DFT-PBEsol run on Mg3Hg2Se5 (R3m), on the lattice of Cd3Hg2Se5 (remark: without LO-TO splitting) finished: top optical phonon = 289 cm-1
PET-OMat-S (machine-learned potential) run on Pt2OsV (P4/mmm) finished: elastic constant C44 = 181.7 GPa, Poisson's ratio (Hill average) = 0.267, longitudinal speed of sound in a polycrystal = 5.114 km/s, transverse speed of sound in a polycrystal = 2.883 km/s, elastic Debye temperature = 391.1 K